Calculated properties

DFT (r2SCAN) run on C on an interstitial site of the Si-terminated NiSi2(111) / N-terminated TiN(111) coincidence interface, A = 0.88 nm² per solute, coincidence lattice of 7:12 surface meshes, azimuthal rotation 10.9°, TiN strained by -2.8% and -2.8% (remark: not checked against measurements; an idealized interface, with no sites tried inside the TiN) finished: segregation energy at the most stable site, relative to an interstitial site in bulk NiSi2 (negative = favourable) = -2.31 eV
DFT (r2SCAN) run on interstitial fluorine at the Σ = 5 (210)[001] symmetrical tilt grain boundary in fluorite-type NiSi2, most stable interstitial site that displaces no host atom, one solute atom per 1.30 nm² (remark: not checked against measurements; it's nearly two separate defects in one place) finished: segregation energy referenced to an interstitial site in bulk NiSi2 (negative values favor segregation) = -2.13 eV